{"formula": "thermal ALD of Ir on Ir(111) from Ir(CH2CHCH2)3, then CH3CH(CH3)OH", "case": "doses: 10 Pa for 2 s then 100 Pa for 10 s, with 5 s purges", "xc": "a mean-field microkinetic model on rev-vdW-DF2 (worse than guessing on published processes)", "remark": "this model missed its lab check; the precursor already loosens a ligand as it lands; the model has no sink for the precursor's carbon, so any that stays limits growth; no growth of Ir, with solid C favoured; that may be false, as this functional puts deposition too far uphill", "net growth per cycle (GPC) of Ir at 100 °C [atoms/nm²]": 0.00, "net growth per cycle (GPC) of Ir at 200 °C [atoms/nm²]": 0.042}
{"formula": "IrSi growth on Si-terminated IrSi(011) (unit cell with b < a < c) by thermal ALD with sequential pulses of (η5-C5H5)Ir(CO)2 and SiH2Cl2", "case": "doses: 10 Pa for 2 s then 100 Pa for 10 s, with 5 s purges", "xc": "a mean-field microkinetic model on rev-vdW-DF2 (worse than guessing on published processes)", "remark": "this model missed its lab check; growth from the precursor alone may be false; the precursor already loosens a ligand as it lands; the model has no sink for the precursor's carbon, so any that stays limits growth; some by-products' volatility is assumed; self-limited growth, with solid C favoured", "net growth per cycle (GPC) of Ir at 300 °C [atoms/nm²]": 1.7, "net growth per cycle (GPC) of Si at 300 °C [atoms/nm²]": 1.8}